c-BN, S_N–Vac_B complex, charge +1, spin 1/2, about Cs symmetry, nucleus: B with 4 N at 1.55 to 1.58 Å, 1.55 Å from the atom with the most spin, mean of 2 alike by PBEsol on HSE06 geometries (remark: may be spin-contaminated) -> a_iso(¹¹B) -9.38 MHz, ¹¹B anisotropic hyperfine constant b (A∥ = a + 2b) 1.67 MHz, ¹¹B nuclear quadrupole coupling eQV_zz/h 0.29 MHz, net unpaired spin inside the atomic Voronoi polyhedron 0.001 electrons